Simulation summary

r2SCAN gives the (11-22) surface of Ta4Cu3 in P6/mmm a surface energy per unit area of 2.6 J/m^2.

r2SCAN predicts that a (331) slab of CrAl7 intermetallic in Fm-3m, #225 has a surface energy per unit area of 1.1 J/m^2.

r2SCAN predicts that the (101) surface of LaTaON2 in Fmmm has a surface energy per unit area of 1.4 J/m^2.

r2SCAN gives the (100) surface of ZrPd2Zn in Pmmn a surface energy per unit area of 1.6 J/m^2.

r²SCAN+D4 gives a (100)-oriented CuNb4Te2Se6 surface in C2/m, #12 a surface energy per unit area of 0.1 J/m^2.

r2SCAN predicts that a (0001) slab of Ti5Mn7 intermetallic in P-3m1, #164 has a surface energy per unit area of 2.3 J/m^2.

r²SCAN+rVV10 gives a (13-1)-oriented CsSbI4 surface in C2/c, #15 a surface energy per unit area of 0.2 J/m^2.

r²SCAN+rVV10 predicts that a (110) slab of BaIrZn3 intermetallic in Imma, #74 (remark: perhaps lowered by a distortion) has a surface energy per unit area of 1.2 J/m^2.

r2SCAN gives a (21-30) slab of Y2In intermetallic in P6_3/mmc, #194 (remark: perhaps lowered by a distortion) a surface energy per unit area of 1.0 J/m^2.

r2SCAN predicts that a (101)-oriented Ru2SiB2 surface in I4/mmm, #139 has a surface energy per unit area of 2.3 J/m^2.

r2SCAN gives a (110)-oriented weberite-type Ba2U2O7 surface (remark: may be polar) a surface energy per unit area of 0.9 J/m^2.

r²SCAN+U gives a (201) slab of neodymium chromium iridium oxide Nd8Cr7IrO24 in P-1, #2 a surface energy per unit area of 1.6 J/m^2.

r2SCAN predicts that a (321) slab of Zr4CoPd intermetallic in I422, #97 has a surface energy per unit area of 1.8 J/m^2.

r2SCAN gives the (103) surface of MnFeAl in P4/nmm a surface energy per unit area of 1.8 J/m^2.

r2SCAN gives a (01-18)-oriented ZnInAsTe surface in R3m, #160 a surface energy per unit area of 0.5 J/m^2.

r2SCAN gives a (01-15) slab of Fe4CoIn2 intermetallic in R-3m, #166 a surface energy per unit area of 1.4 J/m^2.

r2SCAN predicts that a (001) slab of rubidium barium tungsten oxide RbBa7W8O32 in P1, #1 has a surface energy per unit area of 0.4 J/m^2.

r2SCAN predicts that a (001) slab of SmCu6In6 intermetallic in Immm, #71 has a surface energy per unit area of 1.1 J/m^2.

r²SCAN+U predicts that a (010)-oriented Na6Ni3MnSb2O12 surface in P2, #3 has a surface energy per unit area of 1.0 J/m^2.

r2SCAN gives the (101) surface of Cu2GeTeS2 in Imm2 (remark: may be polar) a surface energy per unit area of 0.4 J/m^2.

r2SCAN predicts that a (001)-oriented B19 MoIr surface in Pmma, #51 has a surface energy per unit area of 2.6 J/m^2.

r2SCAN gives a (10-1)-oriented low-temperature monoclinic barium bismuthate surface in P2_1/c, #14 a surface energy per unit area of 0.7 J/m^2.

r²SCAN+rVV10 gives the (40-1) surface of N2SeS2O2 in C2/c a surface energy per unit area of 0.2 J/m^2.

r²SCAN+rVV10 gives a (11-2) slab of Hg2InBi5 intermetallic in Cm, #8 a surface energy per unit area of 0.4 J/m^2.